compound & space group & case & functional & remark & result \\
\hline
second transition state in the aqueous oxidation of the Si-P bond of SiH2(OH)-PH2 (a cluster model of phosphorus-doped silicon) by H2O2 with F⁻ & - & 3 further explicit waters, etchant at 1 mol/L, its parts already together, multistep oxidation; at this point: P-O forms, Si-P breaks, O-O breaks and 2 H transfers & B3LYP-D4/C-PCM & - & Si(central)–P(leaving) bond length 2.487 Å; imaginary-mode frequency ν$_{i}$ (magnitude) 404 cm^-1 \\
α-Al$_{2}$O$_{3}$ with a hydroxylated (1$\bar{1}$02) facet carrying terminal OH at 4.1 nm⁻² and bridged OH at 4.1 nm⁻² & - & N atom (bonded to 2 C, and to Al of the surface) of intact adsorbed pyridine, surface concentration Γ = 0.82 nm⁻² & HSE06 ΔSCF on r²SCAN+rVV10 geometries & not checked against measurements & N 1s binding energy shift referenced to N bonded to 2 C in gaseous C5H5N 0.10 eV \\
extra carbon atom in an interstitial position near the (001) Si/SiO$_{2}$ boundary (atomistic model 2) & - & 1.3 Å into the Si from interface 1, bonded to 3 Si at charge +1, bonded to 3 Si at charge -2 & HSE & one site in one model; one charge is only metastable; this method missed its lab check; includes rebonding & vertical CTL (-1 → 0) referenced to the Si VBM 0.85 eV; reorganization energy in the final charge state, q = -1 → 0 0.60 eV; ΔQ (0/-1) 6.7 amu^½ Å \\
Zr at the Ir(111)/α-quartz SiO$_{2}$(0001) coincidence interface with O-terminated SiO$_{2}$ & - & ground-state interstitial site, one solute per 0.83 nm² of interface, 13:4 surface-cell match, rotation angle 13.9°, SiO$_{2}$ under -0.4% and -0.4% in-plane strain & r²SCAN & not checked against measurements; an idealized interface, with no sites tried inside the SiO2; the partner has distorted; may depend strongly on the coverage & E$_{seg}$ vs. substitutional solute in bulk Ir (E$_{seg}$ < 0: segregation favored) -4.18 eV \\
gaseous CoHF2 & - & name: difluorohydridocobalt & G0W0@ωB97X-D3(BJ)//ωB97X-D3(BJ) & not checked against measurements & binding energy of occupied level 7 counted down from the HOMO, degenerate levels counted once 14.2 eV; binding energy of occupied level 8 counted down from the HOMO, degenerate levels counted once 14.5 eV; binding energy of occupied level 9 counted down from the HOMO, degenerate levels counted once 14.7 eV; binding energy of occupied level 10 counted down from the HOMO, degenerate levels counted once 14.9 eV; binding energy of occupied level 11 counted down from the HOMO, degenerate levels counted once 15.0 eV; binding energy of occupied level 12 counted down from the HOMO, degenerate levels counted once 15.1 eV \\
amorphous Ga-Zn oxide (Ga:Zn = 1:5) & - & Zn atom (with a share of the trapped electrons; neighbours O at 1.89 and 2.11 Å; nearest metal Zn at 2.40 Å; 4.18 Å from the defect) at interstitial H (charge -1; as a hydroxyl; nearest metals Zn at 2.3 Å, Zn at 2.3 Å, Ga at 2.4 Å, Zn at 2.4 Å and Zn at 2.6 Å) & HSE06 ΔSCF on r²SCAN geometries & not checked against measurements; a learned potential made the glass; it may ionize in a larger cell; metals trap two of the electrons, and in HSE06 such forms are almost never as stable as charge +1; without the cell's charged background, about 0.2 eV higher per unit of positive charge & Zn 2p core-level binding energy shift relative to the Zn average in the defect-free film -0.46 eV \\
amorphous oxide with a metal composition of In:Ga:Zn = 2:1:2 & - & O atom (bonded to 1 In and 3 Zn; 3.32 Å from the defect) at interstitial H (charge +1; as a hydroxyl; nearest metals Zn at 2.4 Å, In at 2.7 Å, In at 2.7 Å, In at 2.8 Å and Zn at 2.9 Å) & LAK on r²SCAN geometries & such values missed their lab check; a learned potential made the glass & ¹⁷O quadrupole coupling constant (C_Q) 3.09 MHz \\
one Sb adatom at the A step of Ru(0001), the step with a square microfacet & - & - & r²SCAN+rVV10 & not checked against measurements; the slab's magnetism may be an artefact & adatom adsorption energy at the lower step edge, referenced to the isolated atom (negative if bound) -5.732 eV \\
α-cristobalite SiO$_{2}$(101) slab bearing 4.9 single silanols (≡Si-OH) per square nanometer of surface & - & band of the torsion of OH bonded to Si (one mode per cell) at the reacting site after the step Hf-O-H* + ZnEt2 → Hf-O-ZnEt* + C2H6 (earlier: HfCl4 binds at O-H and loses Cl as HCl, then H2O replaces the grafted group's Cl with OH, releasing HCl (three times)), A$_{cell}$ = 1.6 nm² & rev-vdW-DF2 & such values missed their lab check in r2SCAN+rVV10; the product may have lower forms & harmonic vibrational frequency 916 cm^-1 \\
HCOOH* → COOH* + H* on Ir(211) precovered with 1.6 hfac nm⁻² & - & 1.82 nm² cell, hfac: hexafluoroacetylacetonate & r²SCAN+rVV10//rev-vdW-DF2 & not checked against measurements & reaction energy at infinite separation of the adsorbed species -0.91 eV \\
Pt(111) without adsorbates & - & recoil ejection of Pt from the surface, Pt recoil launched 25° from the outward surface normal at a random unobstructed azimuth, the Pt being outermost with 9 Pt-Pt bonds to the surface, 0.80 nm² simulation cell, 0 K & r²SCAN & this method missed its lab check on differences between elements' cohesive energies; r2SCAN probably overstates the slab's magnetism & single-point removal energy of neutral Pt with no geometry optimization 7.06 eV \\
wurtzite AlN & P6$_{3}$mc & Y$_{\mathrm{Al}}$–V$_{\mathrm{Al}}$ complex, charge -2, spin 1/2, about Cs symmetry, nucleus: Al with 5 N at 1.86 to 2.23 Å, 1.86 Å from the atom with the most spin & HSE & the isotropic part lacks core polarization & principal ²⁷Al hyperfine coupling of smallest magnitude -30.7 MHz; intermediate-magnitude principal component of A(²⁷Al) -32.4 MHz; ²⁷Al principal hyperfine constant A$_{ii}$ (largest in magnitude) -33.8 MHz \\